Calculated properties

amorphous In-Ga oxide (In:Ga = 1:1), In atom (neighbours O at 2.09, 2.18, 2.19, 2.21, 2.22 and 2.42 Å; nearest metal Ga at 3.15 Å; 4.11 Å from the defect) at an O vacancy holding one H (charge 0; as H on metal; the missing O was bonded to 2 In and 1 Ga; nearest metals Ga at 1.8 Å, In at 2.3 Å, In at 2.6 Å, In at 3.7 Å and In at 3.7 Å) | HSE06 on r²SCAN geometries (remark: not checked against measurements; a learned potential made the glass; it may ionize in a larger cell; this method's Ga and In couplings were 30 to 70% too small in two measured radicals; the isotropic part lacks core polarization; this form is never the stable one in HSE06) | A_iso(¹¹⁵In) 127 MHz | principal ¹¹⁵In hyperfine coupling constant of least magnitude 124 MHz | intermediate-magnitude principal value of the ¹¹⁵In hyperfine tensor 125 MHz | strongest principal hyperfine coupling to the indium-115 nucleus 131 MHz
(112)-oriented TaAl₃ surface (space group I4/mmm), axes: 3.8 × 3.8 × 8.6 Å | RPBE//rev-vdW-DF2 (remark: not checked against measurements) | E_surf 1.5 J/m²
aqueous half-reaction [RuO4] + e⁻ ⇌ [RuO4]⁻ | ωB97M-V/C-PCM//B3LYP-D4 with no outer waters and a literature proton hydration energy (remark: the same calculation in ωB97M-V/SMD missed its lab check) | standard reduction potential on the SHE scale 1.53 V
surface reaction CH₃C(O)CCHC(CCH)CH(CH)CH₂_ads → CH₃C(O)CCHC(CCH)CH(C)CH₂_ads + H_ads on single-crystal Ru(101̄5) | RPBE//rev-vdW-DF2 (remark: not checked against measurements) | reaction energy for separately adsorbed reactants and products -0.09 eV